Calculated properties

Compound, Symmetry, Functional, Largest atomic moment [μB], Magnetisation [T], Size of the spin polarisation at Fermi level [%], Lead of parallel spins over the best other order [meV per magnetic atom]
Co₂Mn, "I4/mmm, #139", r2SCAN, 3.42, 2.35, 23, 262
rutile-type O₂Os, -, r2SCAN, 0.49, 0.00, 0.00, -7